r²SCAN predicts that As-site P in the core of the 90° As-core Shockley partial in gallium arsenide GaAs (F-43m) (Burgers vector 1/6⟨112⟩, line along ⟨110⟩, glide plane (111), core structure: glide set, with the double-period reconstruction, one defect per 16.0 Å of line) has a distance from P to its nearest atom (at the core, charge 0) of 2.32 Å, a Löwdin charge of P (at the core, charge 0) of -0.07 e, a distance of its best site from the core's centre (charge 0) of 4.4 Å and an excess Voronoi volume of its best site in the clean core (charge 0) of -6.0 %. BEEF-vdW on rev-vdW-DF2 geometries predicts that an ordered monolayer of the thiol C12H26S (R-SH → RS* + ½ H2, R = dodecyl) on clean TiC(100) surface (5.36 molecules/nm², 1 per cell) (remark: not checked against measurements) has a reaction energy per molecule (from the uncoated surface and the gas, negative if favourable) of -0.96 eV and a work function of the uncoated surface of 4.64 eV. HSE gives a defect pair of substitutional calcium on the aluminum site and substitutional zinc on the aluminum site (Ca<sub>Al</sub>–Zn<sub>Al</sub>) in wurtzite AlN (charge -1, spin 1/2, about Cs symmetry, nucleus: Ca with 5 N at 2.18 to 2.89 Å, part of the defect, 2.19 Å from the atom with the most spin) (remark: the isotropic part lacks core polarization) a principal ⁴³Ca hyperfine value (smallest in size) of -9.36 MHz, a principal ⁴³Ca hyperfine value (middle in size) of -9.49 MHz and a principal ⁴³Ca hyperfine value (largest in size) of -32.0 MHz. all-electron r2SCAN ΔSCF on r2SCAN+rVV10 geometries gives an O atom (bonded to C) of gaseous carbon monoxide (CO) (molecule in isolation) a core-level O 1s binding-energy shift (relative to O bonded to 2 H in gaseous H2O) of 2.75 eV. r²SCAN predicts that an O atom (bonded to 4 Zn; 2.96 Å from the defect) at an O vacancy (charge 0; the missing O was bonded to 1 Ga and 3 Zn; nearest metals Zn at 1.6 Å, Zn at 1.7 Å, Ga at 1.8 Å, Zn at 2.3 Å and Zn at 3.5 Å) in amorphous gallium zinc oxide with an atomic Ga:Zn ratio of 1:2 (remark: not checked against measurements; a learned potential made the glass; with the core hole its sign may differ) has an initial-state O 1s binding-energy shift (relative to its element's mean in the defect-free film) of -0.08 eV and an initial-state O 1s binding-energy shift (relative to the same atom without the defect) of -0.01 eV. RPBE on r2SCAN geometries predicts that vacancy-mediated migration of rhodium in tantalum silicide TaSi<sub>2</sub> (P6<sub>2</sub>22) (Ta sublattice, paired with V_Ta, rich limits at the elemental references or the onset of spontaneous vacancy formation, other compounds not considered) (remark: the same calculation in r2SCAN missed its lab check; an upper bound; a lower path may be missing; diffusion in real samples may be far faster) has an activation energy of diffusion with equilibrium vacancies (Ta-rich) of 7.97 eV and an activation energy of diffusion with equilibrium vacancies (Si-rich) of 6.63 eV. ωB97M-V//r2SCAN+rVV10 predicts that SiH<sub>2</sub>I<sub>2</sub> adsorption on fluorinated bixbyite In<sub>2</sub>O<sub>3</sub>(111), bridging F coverage 3.4 nm⁻² (molecularly adsorbed at 0.56 per nm²) (remark: not checked against measurements; partly dissociated, with a bond stretched by over 18%; at best metastable, as a reacted form is lower in r2SCAN+rVV10; a bond of the surface opens) has an adsorption energy (negative if bound) of -1.90 eV. HSE06 (partly with r2SCAN force constants) + T-matrix and Boltzmann transport gives substitutional sodium on the silicon site (Na<sub>Si</sub>) in zinc-blende Ge<sub>0.5</sub>Si<sub>0.5</sub> (ordered cell, neutral defect with 1 unpaired spin) (remark: the same calculation in r2SCAN missed its lab check; leaves out scattering by the defect's spin or reorientation; may not be converged in the phonon mesh; the change in the bonds probably reaches beyond the atoms calculated; rough, as it's largely extrapolated to long waves; rough, as its spin state depends on the k-points; the real, disordered material conducts heat much less well; rough, as an atom is too loosely held to be harmonic) a lattice thermal conductivity at 300 K (1e21 defects/cm³) of 6.12 W/(m K). transition-state theory on ωB97M-V//r2SCAN+rVV10 predicts that the reaction O-H* + O-SiHMe2* → (O)2SiMe2* + H2 (later ligand exchange; following O-H* + SiH2Me2 → O-SiHMe2* + H2; the grafted Si is bonded to one O of the surface) on amorphous SiO2 with 4.1 OH per nm² (1.45 nm² cell) (remark: r2SCAN+rVV10 missed its lab check on barriers; one patch of a glass that a learned potential made) has a log10 of the rate constant of crossing the barrier in s⁻¹ (100 °C) of -11.2, a log10 of the rate constant of crossing the barrier in s⁻¹ (200 °C) of -6.5, a log10 of the rate constant of crossing the barrier in s⁻¹ (300 °C) of -3.4 and a log10 of the rate constant of crossing the barrier in s⁻¹ (400 °C) of -1.3. LDA gives Dy-doped rutile TiO<sub>2</sub> with 1 Dy replacing Ti and 1 interstitial H per 16 formula units (lowest in energy of the arrangements tried, relaxed to σ<sub>ij</sub> = 0, P1 space group, indexed on the ideal rutile cell with a ≤ b) (remark: not checked against measurements; the rutile cell can't hold a distortion that may lower it) a lattice constant a of 4.532 Å, a lattice constant b of 4.629 Å, a lattice constant c of 2.961 Å, a volume per formula unit of 31.05 Å³ and a largest deviation of a cell angle from 90° of 0.8 degrees. RPBE on r2SCAN geometries predicts that one impact of a neutral 50 eV Ar atom on bare Ge(100), with buckled dimers (p(2×2)) (incident along the normal, aimed at a point 0.1 Å from the middle of the widest gap between the top atoms, on a line that passes 1.88 Å from Ge 1.6 Å below the top and 0.26 Å from Ge 3.0 Å below the top, slab at 0 K, at the moment of the greatest force on the projectile) (remark: not checked against measurements; one trajectory, not a mean) has a potential energy (relative to the slab at rest and the projectile far away) of 33.67 eV. transition-state theory on rev-vdW-DF2//r2SCAN+rVV10 predicts that the reaction NH2* → NH* + H* (decomposition of an adsorbed fragment; the group's H moves to a surface C atom that is bonded to its site) at the two atoms of one dimer (C-NH2 and bare C) on diamond(001)-2×1, otherwise covered with H (cell cross-section 1.01 nm² parallel to the surface) (remark: r2SCAN+rVV10 missed its lab check on barriers) has a log10 of the rate constant of crossing the barrier in s⁻¹ (from the start of the path, 700 °C) of 6.5, a log10 of the rate constant of crossing the barrier in s⁻¹ (from the start of the path, 900 °C) of 7.6 and a log10 of the rate constant of crossing the barrier in s⁻¹ (from the start of the path, 1100 °C) of 8.4. harmonic transition-state theory on optB88-vdW//rev-vdW-DF2 predicts that the reaction SiBrI* → SiBr* + I* on Si-terminated Mo5Si3(110) (remark: the same calculation in rev-vdW-DF2 missed its lab check on barriers) has a log10 of the forward rate constant in s⁻¹ (200 °C) of 9.1, a log10 of the forward rate constant in s⁻¹ (300 °C) of 9.6, a log10 of the forward rate constant in s⁻¹ (400 °C) of 10.1 and a log10 of the backward rate constant in s⁻¹ (300 °C, per site at unit coverages) of 4.6. HSE06 ΔSCF on r2SCAN+rVV10 geometries gives an O atom (bonded to H and C, and to Hf of the surface; donating an H bond to O) of intact adsorbed iPrOH on hydroxylated monoclinic HfO2(001), with 7.6 bridging OH per nm² (coverage 0.95 per nm²) (remark: not checked against measurements) a core-level O 1s binding-energy shift (relative to O bonded to H and C in gaseous iPrOH) of -0.12 eV. r²SCAN gives an O atom (bonded to 1 In and 3 Zn; 2.68 Å from the defect) at an O vacancy (charge +2; the missing O was bonded to 4 Zn; nearest metals Zn at 2.0 Å, Zn at 2.4 Å, Zn at 2.8 Å, Zn at 2.8 Å and Zn at 3.1 Å) in amorphous indium zinc oxide with an atomic In:Zn ratio of 1:2 (remark: such values missed their lab check; a learned potential made the glass; includes a lasting rearrangement of the glass) a quadrupole coupling C_Q of ¹⁷O of 1.95 MHz and a field-gradient asymmetry η of 0.37. optB88-vdW//rev-vdW-DF2 predicts that elimination of one (CH<sub>3</sub>)<sub>3</sub>CN ligand from surface-bound Mo((CH<sub>3</sub>)<sub>3</sub>CN)2(N(CH<sub>3</sub>)<sub>2</sub>)2, leaving Mo((CH<sub>3</sub>)<sub>3</sub>CN)(N(CH<sub>3</sub>)<sub>2</sub>)2* and (CH<sub>3</sub>)<sub>3</sub>CN* on Mo(110) with a 14.3 Zn/nm² precoverage (1.75 nm² of surface per periodic cell) (remark: the same calculation in rev-vdW-DF2 missed its lab check on clean surfaces' barriers; it binds differently on the clean surface) has an energy of the transition state less that on the clean surface, both relative to the gas of 4.90 eV. HSE gives Cr on Ti's site in rutile TiO2 (P42/mnm) (charge -1, spin 3/2, about D2h symmetry, nucleus: O with 2 Ti at 1.89 to 1.94 Å and 1 Cr at 1.98 Å, 1.98 Å from the atom with the most spin, mean of 4 alike) a net p spin on the atom (in its PAW sphere) of -0.004 electrons. r²SCAN predicts that substitutional lithium on the silicon site (Li<sub>Si</sub>) in palladium silicide Pd<sub>2</sub>Si (P-62m) (lowest-energy inequivalent site) has a Bader charge of Li of 0.85 e, a magnetic moment of Li of 0 μB, a relaxation volume of 1.7 Å³, a shortest Li-Pd distance of 2.49 Å and a shortest Li-Si distance of 3.15 Å. r²SCAN predicts that the recoil ejection of Cl from the surface of H-terminated Si(111) (one H per surface Si) after addition of 3.5 HCl per nm² (outermost Cl atom with 1 Cl-Si bond to the surface, recoil along the outward surface normal, 1.15 nm² cell, 0 K) (remark: Bader's method divides the host's own bonds unreliably) has a mean Bader charge of the Si bonded to it (before the kick) of 1.90 e. r²SCAN predicts that an O atom (bonded to 2 In and 1 Ga; 3.71 Å from the defect) at interstitial H (charge +1; as a hydroxyl; nearest metals Ga at 2.3 Å, Ga at 2.6 Å, In at 2.7 Å, Zn at 3.0 Å and Ga at 3.2 Å) in amorphous InGaZnO_x (In/Ga/Zn molar ratio 1/4/1) (remark: not checked against measurements; a learned potential made the glass; without the cell's charged background, about 0.2 eV higher per unit of positive charge; with the core hole its sign may differ) has an initial-state O 1s binding-energy shift (relative to its element's mean in the defect-free film) of 0.25 eV and an initial-state O 1s binding-energy shift (relative to the same atom without the defect) of 0.12 eV. HSE06 on r2SCAN geometries predicts that an O atom (bonded to 1 In, 1 Ga and 1 Zn; 2.99 Å from the defect) at an O vacancy holding two H (charge 0; as two H on metals; the missing O was bonded to 1 Ga and 3 Zn; nearest metals Ga at 1.6 Å, Zn at 2.1 Å, Zn at 2.2 Å, Zn at 2.7 Å and Zn at 3.4 Å) in amorphous InGaZnO_x (In/Ga/Zn molar ratio 1/3/6) (remark: such values missed their lab check; a learned potential made the glass) has a quadrupole coupling C_Q of ¹⁷O of 5.03 MHz. r2SCAN with half a core hole predicts that an O atom (neighbours Ga at 1.99 Å (which has 5 O), In at 2.10 Å (5 O), In at 2.16 Å (5 O), In at 2.48 Å (6 O)) in amorphous InGaZnO_x (In/Ga/Zn molar ratio 10/1/1) (pristine structure from quench run 6, 1 eV line broadening, absolute energy scale set by the measured peak of ZnO) (remark: such values missed their lab check; a learned potential made the glass) has an onset of the O K-edge absorption (where the cross-section reaches 0.25 Mb) of 532.00 eV, a centroid of the O K-edge absorption (over 528 to 548 eV) of 538.37 eV, a peak energy of the O K-edge absorption (1st of 2 peaks) of 533.9 eV and a peak energy of the O K-edge absorption (2nd of 2 peaks) of 537.0 eV. r²SCAN predicts that a Zn atom (bonded to 5 O; 2.98 Å from the defect) at interstitial H (charge -1; as H on metal; nearest metals Zn at 1.7 Å, Ga at 1.8 Å, In at 2.6 Å, Ga at 3.0 Å and Zn at 3.0 Å) in amorphous In-Ga-Zn oxide (In:Ga:Zn = 2:1:3) (remark: not checked against measurements; a learned potential made the glass; usually not the lowest form at this charge; without the cell's charged background, about 0.2 eV higher per unit of positive charge; with the core hole its sign may differ) has an initial-state Zn 1s binding-energy shift (relative to its element's mean in the defect-free film) of -0.23 eV and an initial-state Zn 1s binding-energy shift (relative to the same atom without the defect) of 0.00 eV. binary-encounter-Bethe (BEB) theory on Hartree-Fock orbitals with an ωB97M-V threshold predicts that gaseous PbO2 (name: lead dioxide) (remark: not checked against measurements; too low, as an outer core shell is left out) has an electron-impact ionization rate coefficient (Maxwellian electrons, kT = 2 eV) of 1.4e-16 m³/s, an electron-impact ionization rate coefficient (Maxwellian electrons, kT = 3 eV) of 1.3e-15 m³/s, an electron-impact ionization rate coefficient (Maxwellian electrons, kT = 5 eV) of 8.7e-15 m³/s and an electron-impact ionization rate coefficient (Maxwellian electrons, kT = 10 eV) of 4.6e-14 m³/s. LDA gives an SnS-type monolayer of SiSe (in a form with no polar shift, on the polar form's lattice) (remark: not checked against measurements; the gap closes away from the polar form, so it's sensitive to the k-mesh; the gap closes, so it's sensitive to the k-mesh) an energy relative to the polar form of 59.65 meV per 4-atom cell. r²SCAN predicts that an O atom (bonded to 1 In, 1 Ga and 1 Zn; 3.16 Å from the defect) at an O vacancy holding two H (charge 0; as two H on metals; the missing O was bonded to 2 In, 1 Ga and 1 Zn; nearest metals In at 2.0 Å, Ga at 2.3 Å, Zn at 2.6 Å, In at 2.6 Å and Zn at 3.5 Å) in amorphous InGaZnO4 of low density (4.75 g/cm³) (remark: such values missed their lab check; a learned potential made the glass; includes a lasting rearrangement of the glass) has a quadrupole coupling C_Q of ¹⁷O of 6.22 MHz and a field-gradient asymmetry η of 0.33. r²SCAN gives a Si vacancy defect near the (001) Si/Si<sub>4</sub>O<sub>5</sub>N<sub>2</sub> interface (site bonded to 2 O + 2 Si, 0.6 Å into Si from interface 2) (remark: one site in one model; a nearby site is lower; a lower state of another sort isn't counted; the defect moves or rebonds away from this site; includes a wider rearrangement of the stack; the carrier is trapped on other atoms nearby; its rebonding leaves an atom further out short of a bond; the same calculation in HSE06 missed its lab check) an effective correlation energy U (charge 0) of 1.67 eV. ωB97M-V//r2SCAN+rVV10 predicts that the reaction Ni* + 2 F* + NH3(g) → Ni vacancy + NiF2(NH3)(g) at a top Ni atom (originally bonded to 5 F) on (110) facet of NiF<sub>2</sub> (simulation cell with a 1.20 nm² cross-section parallel to the surface) (remark: not checked against measurements) has an overall reaction energy per atom removed of 4.35 eV. HISS + transition-state theory with r2SCAN prefactors predicts that an O vacancy in amorphous Ga-Zn oxide (Ga:Zn = 2:1) (168-atom sample no. 2) (remark: a learned potential made the glass; not checked against measurements) has a log10 of the defect's diffusivity in cm²/s (at 100 °C, Fermi level at the conduction band minimum, with trapping at charge 0) of -39.8. r²SCAN predicts that ZnTe (F-43m) at a substitutional Cu doping level of 5.6×10²⁰ cm⁻³ (Zn-site dopant fraction x = 3.12%) (neutral dopant repeated periodically, cell clamped at the dopant-free r2SCAN+rVV10 lattice, SO coupling ignored) (remark: not checked against measurements) has a Fermi level below the valence band edge of 0.134 eV and a Fermi level below the conduction band edge of 1.894 eV. PBEsol ΔSCF on HSE06 geometries predicts that a Si atom (bonded to 2 Si at 2.37 to 2.50 Å and 1 Ge at 2.42 Å; 2.0 Å from the defect's centre; 2.1 Å into the Si0.5Ge0.5 from the interface) at a Ge vacancy (charge -1; spin moment 1 μB; 3.5 Å into the Si0.5Ge0.5 from the interface) in a stack of pseudomorphic Si<sub>0.5</sub>Ge<sub>0.5</sub> layer on the Si(001) substrate (remark: atoms' shifts narrowly missed their lab check; one small model of the interface; the frozen core made Si's shifts 12% too large in test molecules) has an initial-state part of the Si 2p shift (relative to the mean line inside the Si0.5Ge0.5 without the defect) of 0.20 eV. B3LYP-D4/C-PCM predicts that the fourth transition state in the aqueous cleavage of the Si-N bond of SiF<sub>3</sub>-NHSiH<sub>3</sub> (a cluster model of silicon nitride) by H<sub>3</sub>PO<sub>4</sub> (1 further explicit water, etchant at 1 mol/L, associative path; at this point: Si-N breaks and 2 H transfers) has a Si-N distance (bond to the leaving group) of 3.240 Å and a magnitude of the imaginary frequency of 53 cm-1.